Relaxed structures from a DFT study of CH3O adsorbed on Ir(111) precovered with 1.9 acac per nm²

They can include metastable forms and reference structures, such as a clean host or a free molecule. Learned potentials proposed many of the starting structures, and made any amorphous part.

A slab (C16H24Ir150O7), relaxed in rev-vdW-DF2 with the first 100 atoms held:
197
Lattice="13.643 0 0 -6.8215 11.8152 0 0 0 30" pbc="T T F"
Ir 1.364 0.788 6
Ir 4.093 0.788 6
Ir 6.821 0.788 6
Ir 9.55 0.788 6
Ir 12.279 0.788 6
Ir 0 3.151 6
Ir 2.729 3.151 6
Ir 5.457 3.151 6
Ir 8.186 3.151 6
Ir 10.914 3.151 6
Ir -1.364 5.514 6
Ir 1.364 5.514 6
Ir 4.093 5.514 6
Ir 6.822 5.514 6
Ir 9.55 5.514 6
Ir -2.729 7.877 6
Ir 0 7.877 6
Ir 2.729 7.877 6
Ir 5.457 7.877 6
Ir 8.186 7.877 6
Ir -4.093 10.24 6
Ir -1.364 10.24 6
Ir 1.364 10.24 6
Ir 4.093 10.24 6
Ir 6.822 10.24 6
Ir 0 0 8.228
Ir 2.729 0 8.228
Ir 5.457 0 8.228
Ir 8.186 0 8.228
Ir 10.914 0 8.228
Ir -1.364 2.363 8.228
Ir 1.364 2.363 8.228
Ir 4.093 2.363 8.228
Ir 6.822 2.363 8.228
Ir 9.55 2.363 8.228
Ir -2.729 4.726 8.228
Ir 0 4.726 8.228
Ir 2.729 4.726 8.228
Ir 5.457 4.726 8.228
Ir 8.186 4.726 8.228
Ir -4.093 7.089 8.228
Ir -1.364 7.089 8.228
Ir 1.364 7.089 8.228
Ir 4.093 7.089 8.228
Ir 6.821 7.089 8.228
Ir -5.457 9.452 8.228
Ir -2.729 9.452 8.228
Ir 0 9.452 8.228
Ir 2.729 9.452 8.228
Ir 5.457 9.452 8.228
Ir 0 1.575 10.456
Ir 2.729 1.575 10.456
Ir 5.457 1.575 10.456
Ir 8.186 1.575 10.456
Ir 10.914 1.575 10.456
Ir -1.364 3.938 10.456
Ir 1.364 3.938 10.456
Ir 4.093 3.938 10.456
Ir 6.822 3.938 10.456
Ir 9.55 3.938 10.456
Ir -2.729 6.301 10.456
Ir 0 6.301 10.456
Ir 2.729 6.301 10.456
Ir 5.457 6.301 10.456
Ir 8.186 6.301 10.456
Ir -4.093 8.665 10.456
Ir -1.364 8.665 10.456
Ir 1.364 8.665 10.456
Ir 4.093 8.665 10.456
Ir 6.821 8.665 10.456
Ir -5.457 11.027 10.456
Ir -2.729 11.027 10.456
Ir 0 11.027 10.456
Ir 2.729 11.027 10.456
Ir 5.457 11.027 10.456
Ir 1.364 0.788 12.684
Ir 4.093 0.788 12.684
Ir 6.821 0.788 12.684
Ir 9.55 0.788 12.684
Ir 12.279 0.788 12.684
Ir 0 3.151 12.684
Ir 2.729 3.151 12.684
Ir 5.457 3.151 12.684
Ir 8.186 3.151 12.684
Ir 10.914 3.151 12.684
Ir -1.364 5.514 12.684
Ir 1.364 5.514 12.684
Ir 4.093 5.514 12.684
Ir 6.822 5.514 12.684
Ir 9.55 5.514 12.684
Ir -2.729 7.877 12.684
Ir 0 7.877 12.684
Ir 2.729 7.877 12.684
Ir 5.457 7.877 12.684
Ir 8.186 7.877 12.684
Ir -4.093 10.24 12.684
Ir -1.364 10.24 12.684
Ir 1.364 10.24 12.684
Ir 4.093 10.24 12.684
Ir 6.822 10.24 12.684
Ir 5.463 0.001 14.898
Ir -1.361 2.361 14.891
Ir 1.372 2.362 14.891
Ir 4.103 2.358 14.897
Ir 6.82 2.357 14.9
Ir 9.537 2.354 14.89
Ir 0.009 4.73 14.885
Ir 2.739 4.739 14.89
Ir 5.473 4.734 14.938
Ir 8.173 4.726 14.936
Ir 10.912 4.725 14.89
Ir -1.361 7.093 14.882
Ir 1.376 7.105 14.911
Ir 4.092 7.098 14.904
Ir 6.811 7.082 14.945
Ir 9.534 7.087 14.912
Ir -2.739 9.445 14.889
Ir 2.73 9.45 14.917
Ir 8.174 9.44 14.905
Ir 0.008 9.462 14.945
Ir -4.113 11.803 14.902
Ir 1.353 11.813 14.909
Ir 4.116 11.8 14.918
Ir 5.46 9.451 14.958
Ir 6.818 11.79 14.959
Ir -2.724 11.032 17.036
Ir 0.009 1.626 17.073
Ir 2.724 1.595 17.067
Ir 5.432 1.563 17.148
Ir 10.915 1.605 17.066
Ir 1.365 3.943 17.078
Ir 4.068 3.905 17.052
Ir 6.846 3.94 17.107
Ir 9.61 3.938 17.056
Ir -1.348 3.951 17.079
Ir -2.696 6.304 17.072
Ir -0.003 6.283 17.07
Ir 5.441 6.273 17.104
Ir 8.228 6.295 17.123
Ir -1.392 8.639 17.061
Ir 1.33 8.637 17.129
Ir 6.837 8.641 17.131
Ir 4.059 8.69 17.13
Ir 0.012 11.024 17.133
Ir -5.418 11.062 17.126
Ir 2.735 11.075 17.057
Ir 8.194 1.592 17.187
Ir 2.741 6.28 17.187
Ir -4.073 8.694 17.182
Ir 5.444 11.077 17.2
O 7.267 3.562 19.043
C 7.444 2.199 19.125
O 4.931 6.145 19.058
C 3.646 6.651 19.129
C -4.806 9.283 19.127
O -4.996 10.646 19.071
C 6.018 1.568 19.192
O 8.033 6.301 19.201
C 3.775 8.203 19.182
C 7.42 8.61 19.177
O 1.464 8.821 19.22
O -0.271 11.049 19.233
O 5.425 11.007 19.197
H -0.247 0.882 19.646
H 11.621 1.106 19.748
H 4.686 8.48 19.734
C 2.612 8.873 19.748
H 6.747 9.292 19.724
C 5.995 0.232 19.774
H 5.372 2.258 19.757
C 7.505 7.282 19.79
C 12.443 0.376 19.922
H -2.849 9.404 20.014
H 9.351 2.378 20.11
H 2.861 4.897 20.103
C -3.813 8.92 20.221
H 8.598 0.768 20.292
C 8.399 1.848 20.256
C 2.867 5.986 20.252
H 1.827 6.339 20.288
H -3.645 7.836 20.276
H 4.223 0.122 20.922
H 3.478 10.441 20.854
H 12.482 0.119 20.998
C 2.745 9.634 21.028
C 5.31 0.008 21.085
H 7.963 2.174 21.219
H 3.36 6.202 21.22
C 7.073 7.066 21.206
H -4.189 9.285 21.197
H 6.008 7.329 21.297
H 1.781 10.054 21.338
H 7.218 6.018 21.492
H -1.312 10.815 21.467
H 5.609 0.772 21.818
H 3.159 8.99 21.82
H 7.636 7.734 21.877

A slab (C16H24Ir150O7), relaxed in rev-vdW-DF2 with the first 100 atoms held:
197
Lattice="13.643 0 0 -6.8215 11.8152 0 0 0 30" pbc="T T F"
Ir 1.364 0.788 6
Ir 4.093 0.788 6
Ir 6.821 0.788 6
Ir 9.55 0.788 6
Ir 12.279 0.788 6
Ir 0 3.151 6
Ir 2.729 3.151 6
Ir 5.457 3.151 6
Ir 8.186 3.151 6
Ir 10.914 3.151 6
Ir -1.364 5.514 6
Ir 1.364 5.514 6
Ir 4.093 5.514 6
Ir 6.822 5.514 6
Ir 9.55 5.514 6
Ir -2.729 7.877 6
Ir 0 7.877 6
Ir 2.729 7.877 6
Ir 5.457 7.877 6
Ir 8.186 7.877 6
Ir -4.093 10.24 6
Ir -1.364 10.24 6
Ir 1.364 10.24 6
Ir 4.093 10.24 6
Ir 6.822 10.24 6
Ir 0 0 8.228
Ir 2.729 0 8.228
Ir 5.457 0 8.228
Ir 8.186 0 8.228
Ir 10.914 0 8.228
Ir -1.364 2.363 8.228
Ir 1.364 2.363 8.228
Ir 4.093 2.363 8.228
Ir 6.822 2.363 8.228
Ir 9.55 2.363 8.228
Ir -2.729 4.726 8.228
Ir 0 4.726 8.228
Ir 2.729 4.726 8.228
Ir 5.457 4.726 8.228
Ir 8.186 4.726 8.228
Ir -4.093 7.089 8.228
Ir -1.364 7.089 8.228
Ir 1.364 7.089 8.228
Ir 4.093 7.089 8.228
Ir 6.821 7.089 8.228
Ir -5.457 9.452 8.228
Ir -2.729 9.452 8.228
Ir 0 9.452 8.228
Ir 2.729 9.452 8.228
Ir 5.457 9.452 8.228
Ir 0 1.575 10.456
Ir 2.729 1.575 10.456
Ir 5.457 1.575 10.456
Ir 8.186 1.575 10.456
Ir 10.914 1.575 10.456
Ir -1.364 3.938 10.456
Ir 1.364 3.938 10.456
Ir 4.093 3.938 10.456
Ir 6.822 3.938 10.456
Ir 9.55 3.938 10.456
Ir -2.729 6.301 10.456
Ir 0 6.301 10.456
Ir 2.729 6.301 10.456
Ir 5.457 6.301 10.456
Ir 8.186 6.301 10.456
Ir -4.093 8.665 10.456
Ir -1.364 8.665 10.456
Ir 1.364 8.665 10.456
Ir 4.093 8.665 10.456
Ir 6.821 8.665 10.456
Ir -5.457 11.027 10.456
Ir -2.729 11.027 10.456
Ir 0 11.027 10.456
Ir 2.729 11.027 10.456
Ir 5.457 11.027 10.456
Ir 1.364 0.788 12.684
Ir 4.093 0.788 12.684
Ir 6.821 0.788 12.684
Ir 9.55 0.788 12.684
Ir 12.279 0.788 12.684
Ir 0 3.151 12.684
Ir 2.729 3.151 12.684
Ir 5.457 3.151 12.684
Ir 8.186 3.151 12.684
Ir 10.914 3.151 12.684
Ir -1.364 5.514 12.684
Ir 1.364 5.514 12.684
Ir 4.093 5.514 12.684
Ir 6.822 5.514 12.684
Ir 9.55 5.514 12.684
Ir -2.729 7.877 12.684
Ir 0 7.877 12.684
Ir 2.729 7.877 12.684
Ir 5.457 7.877 12.684
Ir 8.186 7.877 12.684
Ir -4.093 10.24 12.684
Ir -1.364 10.24 12.684
Ir 1.364 10.24 12.684
Ir 4.093 10.24 12.684
Ir 6.822 10.24 12.684
Ir 5.463 0.001 14.898
Ir -1.361 2.361 14.891
Ir 1.372 2.362 14.891
Ir 4.103 2.358 14.897
Ir 6.82 2.357 14.901
Ir 9.537 2.354 14.89
Ir 0.009 4.73 14.885
Ir 2.739 4.739 14.89
Ir 5.473 4.734 14.938
Ir 8.173 4.726 14.936
Ir 10.912 4.726 14.89
Ir -1.361 7.093 14.882
Ir 1.376 7.105 14.911
Ir 4.092 7.098 14.904
Ir 6.811 7.081 14.945
Ir 9.534 7.087 14.912
Ir -2.739 9.445 14.889
Ir 2.73 9.45 14.917
Ir 8.174 9.44 14.905
Ir 0.008 9.462 14.945
Ir -4.113 11.803 14.902
Ir 1.354 11.813 14.909
Ir 4.116 11.8 14.918
Ir 5.46 9.451 14.958
Ir 6.818 11.79 14.959
Ir -2.724 11.032 17.036
Ir 0.009 1.626 17.073
Ir 2.725 1.595 17.067
Ir 5.432 1.563 17.148
Ir 10.915 1.605 17.066
Ir 1.365 3.943 17.077
Ir 4.068 3.905 17.052
Ir 6.847 3.94 17.107
Ir 9.61 3.938 17.056
Ir -1.348 3.951 17.079
Ir -2.696 6.304 17.072
Ir -0.003 6.283 17.07
Ir 5.441 6.273 17.105
Ir 8.228 6.295 17.123
Ir -1.392 8.639 17.062
Ir 1.33 8.638 17.129
Ir 6.837 8.64 17.131
Ir 4.059 8.69 17.131
Ir 0.012 11.025 17.133
Ir -5.418 11.062 17.125
Ir 2.735 11.075 17.057
Ir 8.194 1.592 17.187
Ir 2.741 6.28 17.186
Ir -4.073 8.694 17.183
Ir 5.445 11.076 17.2
O 7.266 3.563 19.043
C 7.445 2.199 19.125
O 4.926 6.142 19.058
C 3.643 6.65 19.128
C -4.806 9.286 19.128
O -4.999 10.648 19.071
C 6.018 1.568 19.192
O 8.042 6.302 19.202
C 3.775 8.202 19.183
C 7.421 8.609 19.175
O 1.464 8.822 19.221
O -0.27 11.049 19.233
O 5.426 11.006 19.196
H -0.246 0.882 19.645
H 11.622 1.106 19.747
H 4.685 8.476 19.736
C 2.612 8.873 19.749
H 6.746 9.288 19.725
C 5.998 0.233 19.775
H 5.372 2.258 19.758
C 7.516 7.284 19.791
C 12.444 0.376 19.921
H -2.851 9.412 20.019
H 9.351 2.38 20.11
H 2.855 4.896 20.101
C -3.815 8.926 20.224
H 8.599 0.769 20.293
C 8.4 1.85 20.256
C 2.861 5.985 20.25
H 1.822 6.34 20.285
H -3.643 7.842 20.28
H 4.231 0.128 20.932
H 3.476 10.443 20.854
H 12.483 0.12 20.998
C 2.745 9.634 21.029
C 5.318 0.01 21.09
H 7.964 2.176 21.219
H 3.352 6.202 21.219
C 7.088 7.069 21.209
H 5.991 7.155 21.249
H -4.193 9.289 21.199
H 1.78 10.052 21.34
H 7.38 6.068 21.549
H -1.305 10.816 21.47
H 5.624 0.772 21.822
H 3.162 8.992 21.821
H 7.509 7.848 21.863

A slab (C16H24Ir150O7), relaxed in rev-vdW-DF2 with the first 100 atoms held:
197
Lattice="13.643 0 0 -6.8215 11.8152 0 0 0 30" pbc="T T F"
Ir 1.364 0.788 6
Ir 4.093 0.788 6
Ir 6.821 0.788 6
Ir 9.55 0.788 6
Ir 12.279 0.788 6
Ir 0 3.151 6
Ir 2.729 3.151 6
Ir 5.457 3.151 6
Ir 8.186 3.151 6
Ir 10.914 3.151 6
Ir -1.364 5.514 6
Ir 1.364 5.514 6
Ir 4.093 5.514 6
Ir 6.822 5.514 6
Ir 9.55 5.514 6
Ir -2.729 7.877 6
Ir 0 7.877 6
Ir 2.729 7.877 6
Ir 5.457 7.877 6
Ir 8.186 7.877 6
Ir -4.093 10.24 6
Ir -1.364 10.24 6
Ir 1.364 10.24 6
Ir 4.093 10.24 6
Ir 6.822 10.24 6
Ir 0 0 8.228
Ir 2.729 0 8.228
Ir 5.457 0 8.228
Ir 8.186 0 8.228
Ir 10.914 0 8.228
Ir -1.364 2.363 8.228
Ir 1.364 2.363 8.228
Ir 4.093 2.363 8.228
Ir 6.822 2.363 8.228
Ir 9.55 2.363 8.228
Ir -2.729 4.726 8.228
Ir 0 4.726 8.228
Ir 2.729 4.726 8.228
Ir 5.457 4.726 8.228
Ir 8.186 4.726 8.228
Ir -4.093 7.089 8.228
Ir -1.364 7.089 8.228
Ir 1.364 7.089 8.228
Ir 4.093 7.089 8.228
Ir 6.821 7.089 8.228
Ir -5.457 9.452 8.228
Ir -2.729 9.452 8.228
Ir 0 9.452 8.228
Ir 2.729 9.452 8.228
Ir 5.457 9.452 8.228
Ir 0 1.575 10.456
Ir 2.729 1.575 10.456
Ir 5.457 1.575 10.456
Ir 8.186 1.575 10.456
Ir 10.914 1.575 10.456
Ir -1.364 3.938 10.456
Ir 1.364 3.938 10.456
Ir 4.093 3.938 10.456
Ir 6.822 3.938 10.456
Ir 9.55 3.938 10.456
Ir -2.729 6.301 10.456
Ir 0 6.301 10.456
Ir 2.729 6.301 10.456
Ir 5.457 6.301 10.456
Ir 8.186 6.301 10.456
Ir -4.093 8.665 10.456
Ir -1.364 8.665 10.456
Ir 1.364 8.665 10.456
Ir 4.093 8.665 10.456
Ir 6.821 8.665 10.456
Ir -5.457 11.027 10.456
Ir -2.729 11.027 10.456
Ir 0 11.027 10.456
Ir 2.729 11.027 10.456
Ir 5.457 11.027 10.456
Ir 1.364 0.788 12.684
Ir 4.093 0.788 12.684
Ir 6.821 0.788 12.684
Ir 9.55 0.788 12.684
Ir 12.279 0.788 12.684
Ir 0 3.151 12.684
Ir 2.729 3.151 12.684
Ir 5.457 3.151 12.684
Ir 8.186 3.151 12.684
Ir 10.914 3.151 12.684
Ir -1.364 5.514 12.684
Ir 1.364 5.514 12.684
Ir 4.093 5.514 12.684
Ir 6.822 5.514 12.684
Ir 9.55 5.514 12.684
Ir -2.729 7.877 12.684
Ir 0 7.877 12.684
Ir 2.729 7.877 12.684
Ir 5.457 7.877 12.684
Ir 8.186 7.877 12.684
Ir -4.093 10.24 12.684
Ir -1.364 10.24 12.684
Ir 1.364 10.24 12.684
Ir 4.093 10.24 12.684
Ir 6.822 10.24 12.684
Ir 8.187 0.001 14.892
Ir 9.532 2.349 14.933
Ir -1.359 2.372 14.894
Ir 1.387 2.365 14.945
Ir 6.82 2.366 14.879
Ir -2.716 4.734 14.908
Ir -0.001 4.731 14.907
Ir 2.719 4.713 14.946
Ir 5.435 4.726 14.906
Ir 8.194 4.732 14.875
Ir -4.083 7.098 14.942
Ir -1.365 7.077 14.915
Ir 1.368 7.069 14.931
Ir 4.084 7.075 14.903
Ir 6.811 7.084 14.887
Ir -2.741 9.446 14.916
Ir 0.006 9.443 14.872
Ir 2.743 9.432 14.93
Ir 5.439 9.44 14.902
Ir -5.45 9.452 14.9
Ir -6.812 11.809 14.9
Ir -4.091 11.809 14.905
Ir -1.374 11.814 14.899
Ir 4.097 11.814 14.893
Ir 4.102 2.35 14.971
Ir 6.855 4.006 17.042
Ir 6.823 8.671 17.035
Ir 0.01 10.968 17.04
Ir -0.028 1.538 17.058
Ir 2.764 1.57 17.122
Ir 5.531 1.592 17.097
Ir 8.2 1.602 17.144
Ir 10.913 1.57 17.081
Ir 1.349 3.911 17.104
Ir 4.135 3.94 17.123
Ir 9.556 3.931 17.072
Ir -2.758 6.273 17.128
Ir 8.167 6.293 17.061
Ir -4.079 8.66 17.132
Ir -1.335 8.697 17.062
Ir 1.356 8.678 17.073
Ir 4.105 8.707 17.142
Ir -5.483 11.013 17.148
Ir 2.727 11.042 17.078
Ir 5.448 11.046 17.07
Ir -1.345 3.918 17.186
Ir -0.019 6.34 17.155
Ir 2.729 6.299 17.153
Ir 5.468 6.336 17.18
Ir -2.719 11.029 17.186
O 6.827 1.395 18.821
O 3.174 1.179 19.062
O 0.844 3.779 19.061
C -0.448 4.269 19.127
C 4.758 6.917 19.13
O 4.578 8.281 19.078
C -3.473 11.629 19.129
O 3.943 3.948 19.201
C -0.329 5.826 19.2
C 3.331 6.256 19.2
O -2.642 6.436 19.223
O -4.375 8.671 19.233
C -4.902 11.006 19.193
H 6.907 3.396 19.472
C 3.407 4.921 19.797
H 0.569 6.08 19.783
C -1.505 6.471 19.771
H 2.69 6.927 19.796
C -4.935 9.669 19.771
H -5.546 11.698 19.757
C 6.792 2.364 19.868
H 6.719 7.014 20.014
H -1.221 2.503 20.089
H -1.531 11.706 20.072
C -1.221 3.591 20.248
C 5.746 6.551 20.227
C -2.514 11.25 20.248
H -2.263 3.938 20.289
H 5.894 5.464 20.296
H -2.385 10.16 20.305
H 5.821 2.289 20.384
H 7.624 2.153 20.561
H 6.926 9.565 20.905
H -0.699 8.016 20.98
C -1.406 7.176 21.089
C 8.012 9.446 21.076
H -0.726 3.801 21.217
C 2.97 4.684 21.209
H 5.378 6.932 21.199
H -2.913 11.622 21.212
H 1.924 5.003 21.325
H -2.385 7.558 21.4
H 3.06 3.621 21.46
H 8.204 8.436 21.458
H -5.333 10.207 21.813
H 3.579 5.296 21.896
H -0.991 6.504 21.857

A slab (C16H24Ir150O7), relaxed in rev-vdW-DF2 with the first 100 atoms held:
197
Lattice="13.643 0 0 -6.8215 11.8152 0 0 0 30" pbc="T T F"
Ir 1.364 0.788 6
Ir 4.093 0.788 6
Ir 6.821 0.788 6
Ir 9.55 0.788 6
Ir 12.279 0.788 6
Ir 0 3.151 6
Ir 2.729 3.151 6
Ir 5.457 3.151 6
Ir 8.186 3.151 6
Ir 10.914 3.151 6
Ir -1.364 5.514 6
Ir 1.364 5.514 6
Ir 4.093 5.514 6
Ir 6.822 5.514 6
Ir 9.55 5.514 6
Ir -2.729 7.877 6
Ir 0 7.877 6
Ir 2.729 7.877 6
Ir 5.457 7.877 6
Ir 8.186 7.877 6
Ir -4.093 10.24 6
Ir -1.364 10.24 6
Ir 1.364 10.24 6
Ir 4.093 10.24 6
Ir 6.822 10.24 6
Ir 0 0 8.228
Ir 2.729 0 8.228
Ir 5.457 0 8.228
Ir 8.186 0 8.228
Ir 10.914 0 8.228
Ir -1.364 2.363 8.228
Ir 1.364 2.363 8.228
Ir 4.093 2.363 8.228
Ir 6.822 2.363 8.228
Ir 9.55 2.363 8.228
Ir -2.729 4.726 8.228
Ir 0 4.726 8.228
Ir 2.729 4.726 8.228
Ir 5.457 4.726 8.228
Ir 8.186 4.726 8.228
Ir -4.093 7.089 8.228
Ir -1.364 7.089 8.228
Ir 1.364 7.089 8.228
Ir 4.093 7.089 8.228
Ir 6.821 7.089 8.228
Ir -5.457 9.452 8.228
Ir -2.729 9.452 8.228
Ir 0 9.452 8.228
Ir 2.729 9.452 8.228
Ir 5.457 9.452 8.228
Ir 0 1.575 10.456
Ir 2.729 1.575 10.456
Ir 5.457 1.575 10.456
Ir 8.186 1.575 10.456
Ir 10.914 1.575 10.456
Ir -1.364 3.938 10.456
Ir 1.364 3.938 10.456
Ir 4.093 3.938 10.456
Ir 6.822 3.938 10.456
Ir 9.55 3.938 10.456
Ir -2.729 6.301 10.456
Ir 0 6.301 10.456
Ir 2.729 6.301 10.456
Ir 5.457 6.301 10.456
Ir 8.186 6.301 10.456
Ir -4.093 8.665 10.456
Ir -1.364 8.665 10.456
Ir 1.364 8.665 10.456
Ir 4.093 8.665 10.456
Ir 6.821 8.665 10.456
Ir -5.457 11.027 10.456
Ir -2.729 11.027 10.456
Ir 0 11.027 10.456
Ir 2.729 11.027 10.456
Ir 5.457 11.027 10.456
Ir 1.364 0.788 12.684
Ir 4.093 0.788 12.684
Ir 6.821 0.788 12.684
Ir 9.55 0.788 12.684
Ir 12.279 0.788 12.684
Ir 0 3.151 12.684
Ir 2.729 3.151 12.684
Ir 5.457 3.151 12.684
Ir 8.186 3.151 12.684
Ir 10.914 3.151 12.684
Ir -1.364 5.514 12.684
Ir 1.364 5.514 12.684
Ir 4.093 5.514 12.684
Ir 6.822 5.514 12.684
Ir 9.55 5.514 12.684
Ir -2.729 7.877 12.684
Ir 0 7.877 12.684
Ir 2.729 7.877 12.684
Ir 5.457 7.877 12.684
Ir 8.186 7.877 12.684
Ir -4.093 10.24 12.684
Ir -1.364 10.24 12.684
Ir 1.364 10.24 12.684
Ir 4.093 10.24 12.684
Ir 6.822 10.24 12.684
Ir 5.461 0.005 14.91
Ir 8.175 0.003 14.907
Ir -1.351 2.365 14.945
Ir 1.347 2.357 14.905
Ir 4.106 2.353 14.92
Ir 9.549 2.353 14.898
Ir -2.713 4.724 14.92
Ir -0.007 4.73 14.909
Ir 2.728 4.728 14.875
Ir 5.465 4.725 14.874
Ir 8.193 4.723 14.877
Ir -1.359 7.084 14.91
Ir 1.354 7.093 14.903
Ir 4.113 7.078 14.925
Ir 6.826 7.103 14.912
Ir 9.543 7.068 14.938
Ir -2.714 9.44 14.902
Ir -0.017 9.451 14.938
Ir 2.72 9.476 14.911
Ir 5.462 9.455 14.908
Ir 8.173 9.455 14.91
Ir -4.104 11.811 14.885
Ir 4.083 11.804 14.923
Ir 6.815 11.809 14.901
Ir 6.822 2.371 14.956
Ir 0.036 1.607 17.119
Ir 2.744 1.592 17.054
Ir 5.45 1.604 17.144
Ir 10.916 1.586 17.053
Ir -1.384 3.944 17.131
Ir 4.065 3.948 17.061
Ir 6.833 3.92 17.086
Ir 9.557 3.932 17.079
Ir 1.406 3.96 17.055
Ir 2.734 6.301 17.076
Ir 5.408 6.314 17.097
Ir 8.236 6.313 17.089
Ir 4.06 8.642 17.055
Ir -4.109 8.697 17.057
Ir -1.388 8.695 17.134
Ir 1.373 8.657 17.066
Ir 6.836 8.671 17.125
Ir -2.765 11.033 17.054
Ir -0.021 11.032 17.143
Ir 2.753 11.018 17.138
Ir 5.451 11.018 17.126
Ir 8.216 1.57 17.184
Ir -2.718 6.333 17.181
Ir 0.034 6.294 17.168
Ir -5.449 11.056 17.184
O 6.806 5.516 18.596
C 8.358 0.637 19.136
O 0.474 1.201 19.058
C -1.99 6.913 19.139
O -1.817 8.286 19.081
C -6.212 11.64 19.128
O 2.647 11.629 19.078
O -1.138 3.95 19.223
C -0.571 6.28 19.217
O 6.537 8.71 19.239
C 6.008 11.052 19.194
C 0.288 11.525 19.195
O 5.339 1.328 19.259
C 5.844 9.691 19.669
H 0.559 10.609 19.744
H 5.334 11.75 19.713
C 5.915 0.32 19.764
C -0.527 4.924 19.753
H 0.082 6.956 19.791
C 6.77 5.462 20.026
H 9.425 2.24 20.105
H -3.914 7.066 20.095
H -4.299 11.757 20.096
C -5.259 11.246 20.243
C 8.509 1.652 20.259
H 7.649 2.336 20.294
H 5.871 4.905 20.334
H -3.144 5.462 20.28
C -2.958 6.546 20.253
H -5.087 10.161 20.26
H 7.676 4.946 20.381
H 6.739 6.492 20.412
H 3.896 9.938 20.488
C 4.833 9.415 20.741
H 1.299 4.915 20.826
H 4.655 8.338 20.846
H -1.854 10.539 20.767
C 0.246 4.637 21.003
C -1.49 11.554 21.013
H 8.59 1.122 21.227
H -2.54 6.867 21.226
H -5.684 11.564 21.215
H 0.187 3.572 21.255
H 4.501 0.349 21.386
H 5.189 9.832 21.699
H -0.117 5.261 21.834
H -0.715 11.438 21.786
